First-principles data

Formula, Symmetry, System, Theory, Result, measured
LaTl2SbS4, "P1, no. 1", non-spin-polarized, r2SCAN+rVV10, B_0 31 GPa, -
Be2SiO4, "P-42m, no. 111", -, r2SCAN, theoretical density 3.13 g/cm³; E_compound − E_competing phases 151 meV atom⁻¹; cohesive energy 6.24 eV atom⁻¹, "Be2SiO4 (phenacite, R-3): density = 3 g/cm³"
NaMgBr3, R-3, -, r2SCAN+rVV10, rigidity modulus 13 GPa; elastic modulus (E) 33 GPa, -
Sc7Ti4N12, P1, (011) surface, r2SCAN, specific surface energy 1.53 J m-2, -
MgV2O3, P-3m1, -, r2SCAN+U, enthalpy of formation -2.43 eV atom⁻¹, -
Ru2NbTi, "Fm-3m, no. 225", (211)-oriented surface, r2SCAN, specific surface energy 2.45 J m-2, -
LiAgGe2Cl6, Pa-3, -, r2SCAN, enthalpy of formation -1.08 eV atom⁻¹, -
Pd3NiO8, "R-3m, no. 166", temperature: 300, r2SCAN, phonon thermal conductivity along the c axis at room temperature from r2SCAN Boltzmann transport calculations 76.82 W/m-K; lattice thermal conductivity enhancement on isotopic purification at room temperature (r2SCAN) 14.1 %, -
In4CdP4Se, "R3m, no. 160", -, r2SCAN+rVV10, B_0 67 GPa, -
W3Si2O13, P31m, -, r2SCAN+U, rigidity modulus 61 GPa; elastic modulus (E) 144 GPa, -
BaN4, Pnma, -, r2SCAN, V/N 16.4 Å3/atom, -
ZrNbWO10As, "P2, no. 3", carriers: holes, "HSE06 with spin-orbit coupling where it matters, at 300 K", "m*_DOS,h (HSE06) 4.74 m_e", -
CsKCl, R3m, -, vdW-DF3-opt2, V/N 51.3 Å3/atom, -
InAuZn2Te4, "I-4, no. 82", -, "derived from AMSET without the carriers' screening of phonons (r2SCAN's bands fitted to HSE06's, with spin-orbit coupling), and from the phonons' Boltzmann equation (r2SCAN)", "dimensionless figure of merit at 600 K, optimized over hole concentration, with the phonon thermal conductivity scaled from 300 K 1.17", -
NbTe3I, C2/c, (010) surface, r2SCAN+rVV10, specific surface energy 0.12 J m-2, -
Sc2BeS4, "Fd-3m, no. 227", "temperature: 300, grain: 20", "Boltzmann equation in PET-MAD, on a structure that the potential relaxed and DFT didn't", "orientationally averaged lattice thermal conductivity κ_lat with grain-boundary scattering (d = 20 nm, T = 300 K, ML potential, BTE) 3.88 W/m-K", -
SnZnNaSb, "P2_12_12_1, no. 19", -, r2SCANh, magnetic moment per atom 0.00 μB per atom, -
Cu2Se, "P2_1/c, no. 14", -, r2SCAN+rVV10, rigidity modulus 22 GPa; elastic modulus (E) 57 GPa, -
IrRe7, "P-6m2, no. 187", -, r2SCAN, magnetic moment per atom 0.00 μB per atom, -
Li2PtGe2, I41/amd, -, r2SCAN, magnetic moment per atom 0.00 μB per atom, -
GaCuPb2O4, "P2_1/c, no. 14", -, r2SCAN+U, enthalpy of formation -1.39 eV atom⁻¹, -
NF7C, "Pc, no. 7", -, r2SCAN+rVV10, theoretical density 2.29 g/cm³; E_compound − E_competing phases 4 meV atom⁻¹; cohesive energy 3.42 eV atom⁻¹, -
NbAgS2, "R3m, no. 160", -, r2SCAN+rVV10, enthalpy of formation -0.93 eV atom⁻¹, -
BiFeO4, I41md, -, r2SCAN+U, max. atomic moment 3.99 μ_B; volume magnetization μ_0M 0.00 T; E(lowest non-FM order) − E(FM) -104 meV per magnetic atom, -
Zr2HfMgY2Li2N7, "R3m, no. 160", spin-orbit: if heavy, "the Boltzmann equation for a metal (on r2SCAN's electron-phonon coupling, with PBEsol's spin-orbit correction)", "phonon-limited electrical resistivity at room temperature (r2SCAN, including any spin-orbit correction) 52.07 micro-ohm cm; phonon-limited electrical resistivity at room temperature in the lowest-resistivity direction 34.86 micro-ohm cm; maximum-to-minimum directional resistivity ratio 117.05; electronic mean free path ℓ at room temperature from r²SCAN, with any spin–orbit coupling correction included 6.5 nm; Drude relaxation time at room temperature (r2SCAN, with any spin-orbit correction) 10.9 fs; r2SCAN square-wire resistivity ρ (w = 8 nm, T = 300 K, any SOC correction included) 53.2 micro-ohm cm", -
Zr2O3, "P-4m2, no. 115", -, r2SCAN, enthalpy of formation -3.39 eV atom⁻¹, -
ordered WSe1.5S0.5, "R3m, no. 160", -, r2SCAN+rVV10, rigidity modulus 38 GPa; elastic modulus (E) 92 GPa, -
ordered Mg0.25Hg0.75As4, "P2_1, no. 4", -, r2SCAN, B_0 40 GPa, -
K6Ta3Nb3O12(BO3)4, P-62m, (10-12) surface, r2SCAN, specific surface energy 1.16 J m-2, -
YRhSi2, Cmcm, (021) surface, r2SCAN+rVV10, WF 3.38 eV, -
KCuSc2O4, P-3m1, temperature: 300, "Boltzmann equation in PET-MAD, on a structure that the potential relaxed and DFT didn't", "average lattice thermal conductivity at room temperature from the Boltzmann transport equation with a machine-learned potential 10.48 W/m-K; MLIP-BTE lattice thermal conductivity κ_L in the best-conducting direction at room temperature 12.16 W/m-K; smallest principal value of the MLIP-based BTE lattice thermal conductivity tensor at room temperature 7.11 W/m-K; highest-to-lowest directional ratio of lattice thermal conductivity κ_l at room temperature obtained by solving the BTE with a machine learning potential (MLP) 1.71; average isotopically pure lattice thermal conductivity at room temperature (BTE, machine-learning potential) 10.61 W/m-K; avg. phonon linewidth/frequency (300 K, BTE, ML potential) 1.84 %", -
VCu3SeS3, "R3m, no. 160", -, r2SCAN+rVV10, rigidity modulus 28 GPa; elastic modulus (E) 70 GPa, -